Calculated properties

We ran DD-r2SCANH+SOC on the neutral oxygen vacancy ($\mathrm{V_{O}}$) (site 5 of 6) in triclinic BiSrNO$_{5}$ in P1, #1 (32-atom simulation cell) and found that its theoretical widest gap near the Fermi level is 2.829 eV and its theoretical gap between filled and empty levels is 2.829 eV.

When the (001) surface of Au4Cu4Ge in I4/mmm (7.5 Å film) is calculated with r2SCAN+SOC (remark: doubtful), the density of states within about 0.2 eV of the Fermi level is 0.298 states/eV per atom.